{"compound": "ScNi4Cu", "space_group": "F-43m, no. 216", "system": "neutral missing Sc atom, 24-atom supercell, referenced to the pure elements", "method": "optB88-vdW", "remark": "doubtful: it includes the strain energy of another functional's geometry", "energy of formation [eV]": 4.58}